Calculations on the point defect Ga_Zn in BaLa2ZnO5 (space group I4/mcm) (1 of 4 replaced) with PBEsol yield a substitution energy E_sub of 0.94 eV.